Simulation summary

SiO2 on Si(111), interstitial H (charge +1; 2.6 Å into the Si from the interface; nearest its centre are H at 0.0 Å, Si at 1.6 Å and Si at 1.6 Å) in a stack
functional: PBEsol on HSE06 geometries
remark: atoms' shifts narrowly missed their lab check; one small model of the interface
initial-state contribution to the defect-induced Si 2p binding-energy shift ΔE_B, averaged over 2 atoms at a distance of 1.6 Å from the defect center: 1.04 eV
initial-state contribution to the defect-induced Si 2p binding-energy shift ΔE_B, averaged over 3 atoms at a distance of 3.0 Å from the defect center: 0.43 eV
initial-state contribution to the defect-induced Si 2p binding-energy shift ΔE_B, averaged over 2 atoms at a distance of 3.1 Å from the defect center: 0.44 eV
Si 2p ΔBE due to the defect (initial state, single atom, r = 3.2 Å from the defect centre): 0.43 eV
initial-state contribution to the defect-induced Si 2p binding-energy shift ΔE_B, averaged over 3 atoms at a distance of 3.9 Å from the defect center: 0.36 eV
initial-state contribution to the defect-induced Si 2p binding-energy shift ΔE_B, averaged over 2 atoms at a distance of 4.0 Å from the defect center: 0.35 eV